DFT results

CsGeIBr2 in P4/mmm, no. 123 by r2SCAN+rVV10 → formation energy -1.12 eV per atom
AgAuCl4 in P21/c, no. 14 by rev-vdW-DF2 → formation energy -0.46 eV per atom